Computed values

Task: estimate the RPBE//rev-vdW-DF2 result for CH3CC adsorbed on the Si-terminated NbSi2(10-12) surface (remark: the same calculation in rev-vdW-DF2 missed its lab check).
Answer: formation energy (against CH4(g) and H2(g)) 3.56 eV

Task: estimate the rev-vdW-DF2 result for cyclic CH2CH2CH2CH2CH2CH adsorbed on the Ir(211) surface (remark: this method missed its lab check).
Answer: formation energy (against CH4(g) and H2(g)) 3.11 eV

Q: What does HSE06 give for nitrogen vacancy (V_N) in the vicinity of the Si4O5N2/Si(001) interface (0.4 Å into the amorphous Si4O5N2 from interface 1, at a site bonded to 3 Si, Fermi level at the VBM of Si, against N2 molecules) (remark: one site in one model; not checked against measurements)?
A: The formation energy (charge 0) is 3.90 eV and the formation energy (charge -1) is 5.18 eV.

Q: What does HSE06 give for one H substituting for O in amorphous In-Ga-Zn oxide (In:Ga:Zn = 3:1:1) (mean over 5 sites with 2 In + 2 Zn around the site, Fermi level at the conduction band minimum, against ½O2 and ½H2) (remark: a learned potential made the glass; not checked against measurements)?
A: The formation energy (charge +1) is 2.55 eV.

Task: estimate the optB88-vdW//rev-vdW-DF2 result for Al(N(CH3)2)(Me-amd) adsorbed on Al-terminated RuAl(100) (Me-amd: N,N'-dimethylacetamidinate) (remark: the same calculation in rev-vdW-DF2 missed its lab check).
Answer: formation energy (against Al(s), CH4(g), NH3(g) and H2(g)) 3.06 eV

Task: estimate the r2SCAN+rVV10//rev-vdW-DF2 result for BO* on the Ni-terminated δ-Ni2Si(100) surface (axes b < a < c) (remark: the same calculation in rev-vdW-DF2 missed its lab check).
Answer: formation energy (against BH3(g), H2O(g) and H2(g)) -2.21 eV

Q: What does r²SCAN give for an intact O2 molecule in the interstitial space of amorphous In–Ga–Zn oxide (In/Ga/Zn = 5/1/6) (at a site beside a void where it rests at charge 0 as a triplet O2 molecule, with O bonded to no metal, and O bonded to no metal, Fermi level at the conduction band minimum, against O2 gas) (remark: a learned potential made the glass; not checked against measurements, and a related check on crystals missed; without dispersion; one site in one model; includes a lasting rearrangement of the glass)?
A: The formation energy (charge -2) is 0.04 eV.

Task: estimate the r²SCAN result for a neutral vacant aluminum site in NiAl [#221] (remark: not checked against measurements; the vacancy reconstructs).
Answer: formation energy (against bulk Al) 2.30 eV

Task: estimate the r²SCAN result for the H interstitial near the Al2O3/4H-SiC(0001) interface (4.8 Å into the 4H-SiC from interface 2, the C face, (000-1), of 4H-SiC against Al2O3, bonded to 1 C + 1 Si at charge +1, bonded to 3 Si at charge -1, Fermi level at the VBM of 4H-SiC, against H2 molecules) (remark: one site in one model; not checked against measurements).
Answer: formation energy (charge +1) 1.02 eV, formation energy (charge 0) 2.93 eV and formation energy (charge -1) 3.73 eV

Q: What does RPBE//rev-vdW-DF2 give for C2 on the Si-terminated (111) surface of CoSi2 precovered with 8.1 O/nm² (1.12 nm² cell) (remark: the same calculation in rev-vdW-DF2 missed its lab check on clean surfaces; the surface itself rearranges; the layer rearranges into a lower form than its reference; an adsorbed state may be short-lived; the layer has a lower arrangement that the search missed; the search may have missed a lower arrangement of the layer; may include a further rebuilding of the surface)?
A: The formation energy (against CH4(g) and H2(g)) is 4.39 eV and the change in adsorption energy from the clean surface (positive if weaker) is -0.23 eV.

Task: estimate the rev-vdW-DF2 result for Ru(CH3C(O)CHC(CH2)O) adsorbed on Ru(10-11) (remark: this method missed its lab check).
Answer: formation energy (against Ru(s), CH4(g), H2O(g) and H2(g)) 4.19 eV

Task: estimate the RPBE//rev-vdW-DF2 result for CH2OH on F/Mo(110) at an F precoverage of 7.1 atoms/nm² (1.12 nm² cell) (remark: the same calculation in rev-vdW-DF2 missed its lab check on clean surfaces; the layer rearranges into a higher form than its reference, and a lower one may exist).
Answer: formation energy (against CH4(g), H2O(g) and H2(g)) 1.93 eV and change in adsorption energy from the clean surface (positive if weaker) 0.60 eV